{"compound": "Sr3AlSbO7", "space_group": "I4mm", "method": "hybrid DFT (HSE06)", "calculated energy gap [eV]": 2.86}
{"compound": "H-neodymium orthoborate", "method": "hybrid DFT (HSE06)", "remark": "4f levels left out", "calculated energy gap [eV]": 6.68}
{"compound": "BaZn(CO3)F2", "space_group": "P63/m", "method": "hybrid DFT (HSE06)", "calculated energy gap [eV]": 7.15}
{"compound": "Al16Cu15NaSe24S8", "space_group": "P1", "method": "B3LYP", "calculated energy gap [eV]": 2.67}
{"compound": "SZO", "space_group": "Pnma", "method": "DFT (r2SCAN)", "calculated energy gap [eV]": 4.29}
{"compound": "Ba2GeSe", "space_group": "Cmcm", "method": "DFT (r2SCAN)", "calculated energy gap [eV]": 0.00}
{"compound": "KNaMg2Si4O10F2", "space_group": "C2/m", "method": "DFT (r2SCAN)", "calculated energy gap [eV]": 6.14}
{"compound": "Mg2Ge3O8", "space_group": "P4_332", "method": "HSEsol", "calculated energy gap [eV]": 5.51}
{"compound": "MgVO2 (magnesium vanadium oxide)", "space_group": "R-3m", "method": "r2SCAN+U", "calculated energy gap [eV]": 2.43}
{"compound": "Mg2ZnP2 (magnesium zinc phosphide)", "space_group": "P3m1", "method": "hybrid DFT (HSE06)", "calculated energy gap [eV]": 1.65}
{"compound": "GaAl2P3 (gallium aluminum phosphide)", "space_group": "Cc", "system": "start: r²SCAN", "method": "GW (G0W0@r2SCAN)", "calculated energy gap [eV]": 2.60}
{"compound": "Pb2Pa2O7 (lead protactinium oxide)", "space_group": "Fd-3m", "method": "DFT (r2SCAN)", "calculated energy gap [eV]": 1.64}
{"compound": "Ca2BiO6P", "space_group": "Cmc2_1", "method": "hybrid DFT (HSE06)", "calculated energy gap [eV]": 4.75}
{"compound": "AuScS2", "space_group": "R-3m", "method": "hybrid DFT (HSE06)", "calculated energy gap [eV]": 2.15}
{"compound": "CaBi2O5 (calcium bismuth oxide)", "space_group": "Pbca", "method": "hybrid DFT (HSE06)", "calculated energy gap [eV]": 1.68}
{"compound": "MgCd3S4 (magnesium cadmium sulfide)", "space_group": "Pmn2_1", "method": "DD-RSH-CAM with spin-orbit coupling", "calculated energy gap [eV]": 3.47}
{"compound": "Ge3Sb2O9", "space_group": "P6_3/m", "method": "hybrid DFT (HSE06)", "calculated energy gap [eV]": 4.65}
{"compound": "Sr4As2O", "space_group": "I4/mmm", "method": "hybrid DFT (HSE06)", "calculated energy gap [eV]": 1.83}
{"compound": "Rb3Se5 (rubidium selenide)", "space_group": "P1", "method": "hybrid DFT (HSE06)", "calculated energy gap [eV]": 1.62}
{"compound": "La3CdAlS7 (lanthanum cadmium aluminum sulfide)", "space_group": "P6_3", "method": "hybrid DFT (HSE06)", "calculated energy gap [eV]": 3.34}
{"compound": "Li8Hg intermetallic", "space_group": "I4/mmm", "method": "DFT (r2SCAN)", "calculated energy gap [eV]": 0.00}
{"compound": "Li12K3RbSi4O16", "space_group": "I4/m", "method": "DD-r2SCANH with spin-orbit coupling", "calculated energy gap [eV]": 9.11}
{"compound": "Mg4HgS5", "space_group": "I4/m", "method": "hybrid DFT (HSE06)", "calculated energy gap [eV]": 1.46}
{"compound": "RbLuSe2 (rubidium lutetium selenide)", "space_group": "R-3m", "method": "hybrid DFT (HSE06)", "calculated energy gap [eV]": 2.77}